DFT results

r²SCAN run on WP (P6_3/mmc, no. 194), input structure: wurtzite (B4) finished: (ρλ)_ab = 8.661 10⁻¹⁶ Ω m², ρλ along the c-axis = 6.285 10⁻¹⁶ Ω m², energy relative to the Pnma phase = 653.6 meV/atom
r²SCAN run on Sc2SbS (P-6m2) finished: (ρλ)_ab = 19.38 10⁻¹⁶ Ω m², ρλ along the c-axis = 25.11 10⁻¹⁶ Ω m²
r²SCAN run on NiAgCu2 (P4mm) finished: (ρλ)_ab = 8.533 10⁻¹⁶ Ω m², ρλ along the c-axis = 9.790 10⁻¹⁶ Ω m²
GGA-PBEsol run on MgZr2Au (P4mm, no. 99), lattice fixed to that of MgZr2Rh finished: (ρλ)_ab = 16.30 10⁻¹⁶ Ω m², ρλ along the c-axis = 14.48 10⁻¹⁶ Ω m²
r²SCAN run on RuCu2 (I4/mmm, no. 139) finished: (ρλ)_ab = 4.909 10⁻¹⁶ Ω m², ρλ along the c-axis = 17.24 10⁻¹⁶ Ω m²
r²SCAN run on Pd3Sn (I4/mmm, no. 139), lattice fixed to that of Ni3Sn finished: (ρλ)_ab = 11.88 10⁻¹⁶ Ω m², ρλ along the c-axis = 6.310 10⁻¹⁶ Ω m²
GGA-PBEsol run on MgNb2Ir3 (P4/mmm) finished: (ρλ)_ab = 6.501 10⁻¹⁶ Ω m², ρλ along the c-axis = 10.35 10⁻¹⁶ Ω m², Poisson's ratio (Voigt–Reuss–Hill average) = 0.309, longitudinal sound speed in the polycrystalline material = 4.826 km s⁻¹, transverse wave speed c_T in a polycrystalline solid = 2.538 km s⁻¹, θ_D from the mean sound velocity = 339.7 K
GGA-PBEsol run on LaPt2Sn (R-3m, no. 166) finished: (ρλ)_ab = 10.27 10⁻¹⁶ Ω m², ρλ along the c-axis = 20.62 10⁻¹⁶ Ω m², Poisson's ratio (Voigt–Reuss–Hill average) = 0.358, longitudinal sound speed in the polycrystalline material = 3.454 km s⁻¹, transverse wave speed c_T in a polycrystalline solid = 1.625 km s⁻¹, θ_D from the mean sound velocity = 194.3 K
GGA-PBEsol run on SrPt2B2C (I4/mmm, no. 139) finished: (ρλ)_ab = 28.80 10⁻¹⁶ Ω m², ρλ along the c-axis = 21.21 10⁻¹⁶ Ω m², Poisson's ratio (Voigt–Reuss–Hill average) = 0.314, longitudinal sound speed in the polycrystalline material = 5.198 km s⁻¹, transverse wave speed c_T in a polycrystalline solid = 2.705 km s⁻¹, θ_D from the mean sound velocity = 381.2 K
GGA-PBEsol run on Y2ZrCu3 (P-3m1) finished: (ρλ)_ab = 10.04 10⁻¹⁶ Ω m², ρλ along the c-axis = 12.49 10⁻¹⁶ Ω m², Poisson's ratio (Voigt–Reuss–Hill average) = 0.341, longitudinal sound speed in the polycrystalline material = 4.449 km s⁻¹, transverse wave speed c_T in a polycrystalline solid = 2.183 km s⁻¹, θ_D from the mean sound velocity = 274.1 K
GGA-PBEsol run on ordered ScGa0.5Al1.5 (R-3m, no. 166) finished: (ρλ)_ab = 14.34 10⁻¹⁶ Ω m², ρλ along the c-axis = 13.61 10⁻¹⁶ Ω m², Poisson's ratio (Voigt–Reuss–Hill average) = 0.188, longitudinal sound speed in the polycrystalline material = 7.069 km s⁻¹, transverse wave speed c_T in a polycrystalline solid = 4.380 km s⁻¹, θ_D from the mean sound velocity = 554.3 K
GGA-PBEsol run on SrCuSb (P-6m2, no. 187), lattice fixed to that of SrPtSb finished: (ρλ)_ab = 57.83 10⁻¹⁶ Ω m², ρλ along the c-axis = 80.96 10⁻¹⁶ Ω m²
r²SCAN run on NbS (P-6m2, no. 187) finished: (ρλ)_ab = 9.557 10⁻¹⁶ Ω m², ρλ along the c-axis = 6.188 10⁻¹⁶ Ω m²
GGA-PBEsol run on TiAuSi2 (P4/mmm) finished: (ρλ)_ab = 12.74 10⁻¹⁶ Ω m², ρλ along the c-axis = 10.36 10⁻¹⁶ Ω m²
GGA-PBEsol run on Sc3CuNi2 (P4/mmm, no. 123) finished: (ρλ)_ab = 7.530 10⁻¹⁶ Ω m², ρλ along the c-axis = 10.62 10⁻¹⁶ Ω m², Poisson's ratio (Voigt–Reuss–Hill average) = 0.311, longitudinal sound speed in the polycrystalline material = 5.614 km s⁻¹, transverse wave speed c_T in a polycrystalline solid = 2.939 km s⁻¹, θ_D from the mean sound velocity = 391.3 K
GGA-PBEsol run on Sc4ZrRh (P4/mmm, no. 123) finished: (ρλ)_ab = 14.84 10⁻¹⁶ Ω m², Poisson's ratio (Voigt–Reuss–Hill average) = 0.315, longitudinal sound speed in the polycrystalline material = 4.863 km s⁻¹, transverse wave speed c_T in a polycrystalline solid = 2.526 km s⁻¹, θ_D from the mean sound velocity = 304.7 K